compound & space group & system & theory & remark & result \\
\hline
monoclinic Y$_2$V$_2$O$_7$ & C2/m & - & r2SCAN & - & lattice constant a 6.689 Å; lattice constant b 9.394 Å; lattice constant c 5.130 Å \\
orthorhombic TiSi (titanium monosilicide) & Cmmm & (010)-oriented surface, d$_{slab}$ = 12.4 Å & r²SCAN+rVV10 & doubtful: it includes the strain energy of another functional's geometry & surface energy 1.4 J/m² \\